Crystal & System & Theory & Remark & Initial-state O 1s core-level binding energy shift relative to the O average in the defect-free film [eV] & Initial-state O 1s core-level shift (CLS) from the same atom's binding energy in the pristine structure [eV] \\
\hline
amorphous InGaZnO4 (cooled at 3 K/ps) & O atom (bonded to 3 Ga; to 2 Ga and 1 Zn without the defect; 1.46 Å from the defect) at an O vacancy (charge +2; the missing O was bonded to 3 Ga; nearest metals Ga at 1.6 Å, Ga at 2.1 Å, Ga at 2.7 Å, Ga at 2.7 Å and In at 3.2 Å) & r2SCAN meta-GGA & not checked against measurements; a learned potential made the glass; includes a lasting rearrangement of the glass; without the cell's charged background, about 0.2 eV higher per unit of positive charge; with the core hole its sign may differ & 0.53 & 0.29 \\